Calculated properties

NbMo2Pt2Ga6 [Cm] by PET-OMat-S (machine-learned potential) (remark: without LO-TO splitting) => top optical phonon 253 cm-1
Cs3 F1 H2 [No. 65] by r2SCAN => mean electron mass 0.51 m_e